Simulation summary

We ran GGA-PBEsol on the Al4Cu5Co (010) surface (#12) (slab thickness = 4.0 Å) and found that its magnetization M is 0.08 μB per atom.

We ran SCAN on N substituting for O (site 1 of 2) in Nb4O5 (P42/nmc) (10% N) and found that its electronic density of states near the Fermi level (within about 0.4 eV) is 0.355 states/eV per atom.

We ran GGA-PBEsol on V(Al) (q = 0) (site 5 of 5) in Al7AgLa2 (#115) (simulation box of 30 atoms) and found that its electronic density of states near the Fermi level (within about 0.4 eV) is 0.362 states/eV per atom.

We ran GGA-PBEsol on the Ni4PdS8 (001) surface (#216) (slab thickness = 9.4 Å) and found that its electronic density of states near the Fermi level (within about 0.2 eV) is 0.543 states/eV per atom.

When Co3FeY2 (#194) is calculated with LDA+SOC, the magnetization M is 0.55 μB per atom.

When GaAlTi6C (#216) is calculated with SevenNet-l3i5 (machine-learned potential), the V/N is 15.6 Å³ per atom.

We ran GGA-PBEsol on vanadium at the sulfur position in SO3 (#14) (sublattice concentration 1/8) and found that its total magnetization of the cell is 1 μB and its maximum atom-resolved spin moment is 0.744 μB.

When V(As) (q = 0) (4-fold site) in CdCuLaAs2 (#156) (relative to the pure elements, supercell of 45 atoms) is calculated with PET-OMat-S+D3(BJ) (machine-learned potential), the defect formation energy is 2.10 eV.